Calculated properties

Q: What does r2SCAN+rVV10 give for α-quartz SiO2(0001) with 9.7 geminal silanols per nm², after adsorbing 2.8 HCl per nm² (1.44 nm² cell)?
A: The mean QTAIM (Bader) atomic charge of added Cl bonded to 1 H is -0.43 e and the mean Cl-H bond length for added Cl bonded to 1 H is 1.331 Å.

Q: What does r2SCAN+rVV10 give for a surface Ga atom (bonded to 3 O, and to C of the adsorbate; 1.1 Å below the adsorbate-free surface's top heavy atom) beside intact adsorbed C2H4 on amorphous InGaZnO₄ surface at a coverage of 6.9 OH per nm² (surface concentration Γ = 0.86 nm⁻²) (remark: one small patch, and a learned potential made the glass; the surface is metastable, as it has a lower form; a bond of the surface opens)?
A: The min. Ga-O bond distance is 1.83 Å, the longest Ga–O bond length is 1.93 Å and the gallium–carbon bond distance to the adsorbate is 1.97 Å.

Task: estimate the PBEsol on r2SCAN+rVV10 geometries result for a freestanding (010)-oriented monoclinic HfO₂ (P21/c) thin film with a thickness of 6 cation layers (2 N substituted for 3 O, 1× per 26 Å² surface cell on each side) (remark: not checked against measurements).
Answer: E_surf (mean of both faces, relative to the crystal and free NH3 and H2O at 0 K) 4.9 J/m^2, relative energy ΔE with the bulk m-phase (P21/c) and isolated NH₃ and H₂O at 0 K as reference states 1334.2 meV per cation, ΔE_rxn for the bare film reacting with NH₃ to release H₂O, per 3 O exchanged for 2 N (negative = exothermic) 5.574 eV and absolute value of the vacuum-level discontinuity across the film 0.00 eV

Task: estimate the DD-PBE0 on HSE06 geometries result for a pair made of a substitutional carbon atom and hydrogen in an interstitial position in elemental silicon (Si) (charge 0, spin 1/2, about C3v symmetry, nucleus: Si with 4 Si at 2.31 to 2.35 Å, 2.31 Å from the atom with the most spin, mean of 3 alike).
Answer: net spin within the atom's Voronoi cell 0.019 electrons

Q: What does optB88-vdW//rev-vdW-DF2 give for loss of one H from SiH₂OC(CF₃)(CHC(CF₃)(O))* to form SiHOC(CF₃)(CHC(CF₃)(O))* and H* on ruthenium (0001) (remark: not checked against measurements)?
A: The reaction energy E_rxn, non-interacting separate adsorbates is -0.09 eV.

Task: estimate the r2SCAN+rVV10 result for an O atom (in C5MoO5; bonded to C, and to Mo of the surface) of the adsorbed product of the step Mo(CO)6 → Mo(CO)5* + CO* on bare Mo(110) (coverage 0.89 per nm²) (remark: the product may have lower forms).
Answer: d_O-C 1.28 Å, O–Mo bond length to the surface 2.09 Å and vertical offset Δz from the highest non-H atom of the pre-adsorption surface 2.2 Å